Computed values

A (10-10) film of Rh2In2Sn (about 8 Å thick (on the ordered crystal's own axes)) was studied in optB88-vdW, where its work function φ equals 4.59 eV.

Zr4NbGa3(101) (I4/mcm) (slab thickness = 9.4 Å) was studied in DFT (r2SCAN), where its work function φ equals 3.68 eV.